DFT results

Compound, Space group, Case, Theory, Remark, Result
product complex of the gas-phase silylation Ru(Me-amd)2(CO)2 + SiH4 → Ru(Me-amd)(SiH3)(CO)2 + HMe-amd, -, "singlet; HMe-amd: N,N'-dimethylacetamidine, Me-amd: N,N'-dimethylacetamidinate", ωB97X-D3(BJ), -, scissile Ru–N bond distance 2.17 Å; Mayer bond index of the Ru-N bond that the reaction cleaves 0.36; scissile H–Si bond distance 2.92 Å; Mayer bond index of the H-Si bond that the reaction cleaves 0.00; r_Ru–Si (bond formed during the reaction) 2.36 Å; Mayer bond order for the ruthenium–silicon bond established in the course of the reaction 0.97
MoO2Br2* dissociation to MoO2Br* + Br* on H/Mo(110) with 10.7 H atoms/nm², -, lateral cell area: 1.12 nm², rev-vdW-DF2, "this method missed its lab check on clean surfaces' barriers; it may split as it lands; the layer rearranges into a higher form than its reference, and a lower one may exist", "forward barrier Ea,fwd, referenced to the adsorbed reactant 0.21 eV"
"InGaZnO4 (amorphous, quench rate = 3 K/ps)", -, "In atom (neighbours O at 2.12, 2.12, 2.19 and 2.20 Å; H at 1.81 Å; nearest metal Zn at 3.21 Å; 1.81 Å from the defect) at an O vacancy holding two H (charge 0; as two H on metals; the missing O was bonded to 3 Ga; nearest metals Ga at 1.6 Å, Ga at 2.1 Å, Ga at 2.8 Å, Ga at 2.9 Å and Zn at 3.3 Å)", r2SCAN meta-GGA, not checked against measurements; a learned potential made the glass; includes a lasting rearrangement of the glass; with the core hole its sign may differ, initial-state chemical shift of the In 1s binding energy from its mean in the defect-free film 0.06 eV; initial-state In 1s core-level shift (CLS) from the same atom's binding energy in the pristine structure -0.61 eV
"Hf0.5Zr0.5O2:(In,Ta) in the polar Pca2₁ phase, on 6.25% and 6.25% of cation sites respectively", -, "stress-free, one Hf14Zr14In2Ta2O64 SQS, homogeneous ferroelectric reversal along the tetragonal-mediated path", r²SCAN+rVV10, -, average anion displacement relative to the cations 0.570 Å; mean effective charge of an anion over its switching displacement -1.96 e
Sc2Ir, Fd-3m, r2SCAN structure, PBEsol + Boltzmann transport with a constant relaxation time, the same calculation in r2SCAN missed its lab check on Hall coefficients for a constant mean free path, ordinary Hall coefficient R0 in the weak-field limit at 295 K (negative for electron-like carriers) -12.5 ×10⁻¹⁰ m³/C
amorphous HfO2 with 6.7×10¹⁴ OH/cm², -, "reaction O-H* + HfCl4 → O-HfCl3* + HCl at a full inhibitor layer of butylamine (bound by BuNH2 + OH* → C4H10N* + H2O; 4.2 per nm²), less one molecule per cell,, slab cell with a surface area of 1.19 nm²", HSE06-D3(BJ)//r²SCAN+rVV10, not checked against measurements; one patch of a glass that a learned potential made; the separated products may be too high, ΔE_rxn (separated reactants → separated products) -1.24 eV
bare Cu(111), -, "reaction Ru(EtCp)2 → Ru(EtCp)* + EtCp* (Ru(EtCp)2 = bis(ethylcyclopentadienyl)ruthenium) at a full inhibitor layer of benzenethiol (bound by PhSH → C6H5S* + ½ H2; 5.4 per nm²), 1.48 nm² cell, gas at 10 Pa", transition-state theory on optB88-vdW//r²SCAN+rVV10, "not checked against measurements; a surface atom is drawn up, over an unknown barrier; from a constrained structure, not a true saddle; with estimated vibrations", activation energy for reaction out of the adsorbed state from the Arrhenius equation at 250 °C 3.43 eV; log10 of the forward rate constant from the adsorbed state (s⁻¹) at 250 °C -19.2; log10 of the reaction probability per surface collision at 250 °C -30.6
gaseous SiF(OH)3, -, name: fluorotrihydroxysilane, ωB97M-V//ωB97X-D3(BJ), -, O 2p contribution to the orbital from which the electron is removed in vertical ionisation 95 %; root-mean-square orbital radius r_rms of the electron removed by vertical ionization 1.7 Å
3C-SiC (F-43m) with Sb on 0.926% of the C sites (4.5×10²⁰ cm⁻³), -, "periodic array of neutral dopants, at the undoped r2SCAN lattice, no spin-orbit coupling", LAK on r²SCAN geometries, not checked against measurements, Fermi level position with respect to the conduction band edge (EF − Ec) 0.228 eV
alpha-Si3N4, P31c, interstitial Ta, r2SCAN meta-GGA, -, "Q_Bader(Ta), q = -3 0.76 e"
amorphous Al2O3 with 7.2×10¹⁴ OH/cm², -, "WF6 adsorbed on a full inhibitor layer of aniline (bound by aniline + OH* → C6H6N* + H2O; 4.5 per nm²), less one molecule per cell,, slab cell with a surface area of 1.11 nm²", transition-state theory on optB88-vdW//r²SCAN+rVV10, not checked against measurements; one patch of a glass that a learned potential made; the slab has a lower form; with estimated vibrations, Arrhenius Ea for molecular desorption at 400 °C 0.71 eV; base-10 logarithm of the rate constant for desorption of the intact molecule in s⁻¹ at 250 °C 10.9; base-10 logarithm of the rate constant for desorption of the intact molecule in s⁻¹ at 400 °C 12.4
clean m-ZrO2(-111), -, "Zr atom (in C6H18N3Zr; bonded to 3 N, and to 3 O of the surface) of reacted Zr(NMe2)4 (split into C6H18N3Zr (on O and Zr) and C2H6N (on Zr)), 0.75 nm⁻² coverage", HSE06 ΔSCF on r²SCAN+rVV10 geometries, "its lab check passed, but had no case like this; its calibration, in a metal, may not carry over; other products may be lower; less sure for a transition metal in a compound", Zr 3d5/2 XPS peak position on a binding-energy scale zeroed at the adsorbate-free surface's vacuum level and calibrated with one measured line 186.18 eV
Ba2Bi, I4/mmm, r²SCAN geometry, DFT (PBEsol), "without dispersion, so weakly bound layers or chains may lie too far apart", Sharvin conductance per unit area through the (001) plane 0.0564 ×10¹⁵ S/m²; Sharvin conductance per unit area through the (100) plane 0.179 ×10¹⁵ S/m²; Sharvin conductance per unit area through the (110) plane 0.166 ×10¹⁵ S/m²; Sharvin conductance per unit area through the (101) plane 0.173 ×10¹⁵ S/m²; Sharvin conductance per unit area through the (111) plane 0.164 ×10¹⁵ S/m²
B2 RhAl, Pm-3m, -, DFT (PBEsol), not checked against measurements, "resistivity–mean free path product, constant-λ approximation 16.9 ×10⁻¹⁶ Ω m²"
gas-phase dissociation MoCp2(OH)2 → MoCp(OH)2 + Cp, -, -, ωB97M-V//ωB97X-D3(BJ), not checked against measurements; a ground state's spin is unsure, bond dissociation energy at 0 K 2.32 eV
NiGa5, I4/mcm, r²SCAN geometry, r2SCAN meta-GGA, -, average Fermi velocity 9.57 ×10⁵ m/s